Computed values

compound & symmetry & case & theory & volume [Å³ per atom] \\
\hline
FeNi5 & P-3m1 & at 4 GPa & EAM (force field) & 10.6 \\
WVSeTe3 & P3m1 & +2.4% biaxial strain in the (0001) plane & rev-vdW-DF2 & 24.8 \\
LiVF4 & I4_1md & +3.6% (100) biaxial strain & SevenNet-l3i5 (machine-learned potential) & 12.2 \\
Hf3SnO8 & P-43m & - & SevenNet-l3i5 (machine-learned potential) & 11.3 \\